Computed values

[RPBE//rev-vdW-DF2] reaction Me-amd* → CH3NC(CH3)NCH2* + H* on Ru(10-15), Me-amd: N,N'-dimethylacetamidinate: activation energy from the adsorbed reactant = 0.85 eV
[optB88-vdW//rev-vdW-DF2] the reaction CH2OH* → CHOH* + H* on Mo(321) (remark: the same calculation in rev-vdW-DF2 missed its lab check): activation energy from the adsorbed reactant = 0.81 eV
[rev-vdW-DF2] reaction Rh(EtCp)* → Rh(cyclo[C(CHCH3)CHCHCHCH])* + H* on Rh(111) precovered with 3.0 I per nm², surface cell area 1.01 nm² (remark: this method missed its lab check on clean surfaces' barriers): activation energy from the adsorbed reactant = 0.86 eV, reverse barrier height, Eb,rev, from products at infinite separation on the surface = 1.04 eV, ΔETS relative to the clean surface (gas-phase reference for both) = 0.17 eV
[r2SCAN+rVV10//rev-vdW-DF2] splitting of CCHCH(O)CHC* into co-products CCHCHO* and CHC* on the (111) face of iridium (remark: the same calculation in rev-vdW-DF2 missed its lab check): activation energy from the adsorbed reactant = 0.90 eV
[optB88-vdW//rev-vdW-DF2] the reaction H2O* → OH* + H* on Si-terminated tetragonal MoSi2(112) precovered with 12.1 O per nm², 1.24 nm² cell (remark: the same calculation in rev-vdW-DF2 missed its lab check on clean surfaces' barriers; the surface itself rearranges; the layer has a lower arrangement that the search missed; may include a further rebuilding of the surface): activation energy from the adsorbed reactant = 0.74 eV